compound  case  method  remark  result
bare W(110) slab  HfCl4 adsorbed on a full inhibitor layer of trichloro(propyl)silane (bound by Si(nPr)Cl3 → SiC3H7* + 3 Cl*; 1.3 per nm²), less one molecule per cell,, 1.48 nm² periodic slab model  rev-vdW-DF2//r²SCAN+rVV10  not checked against measurements  adsorption energy of the intact molecule, negative when bound -2.73 eV
wurtzite AlN with Y on 16.7% of the cation sites, with the dopants filling adjacent basal planes in turn  stress-free, Al40Y8N48 cell  HSE  the same calculation in r2SCAN+rVV10 missed its lab check  ε_∞ perpendicular to c 4.71; extraordinary component of the high-frequency dielectric tensor, E ∥ c 4.62
intermediate in the gas-phase addition of BH3 to MoO2Br2 to form MoH(O)(BH2O)Br2  spin multiplicity 1, containing both the breaking and the forming bonds  ωB97X-D3(BJ)  -  S − S(separated reactants) at 298 K and 1 bar -145.9 J/(mol K); length of the extra molybdenum-boron bond connecting the two reaction partners 2.39 Å; order of the additional molybdenum-boron bond between the two reacting species from Mayer analysis 0.28; Hirshfeld fragment charge (first reactant) 0.09 e
reaction CrF3(g) + e⁻ → CrF2⁻(g) + F(g)  -  PBE0-D3(BJ)//ωB97X-D3(BJ)  not checked against measurements  E_th (thermochemical, 0 K) 2.91 eV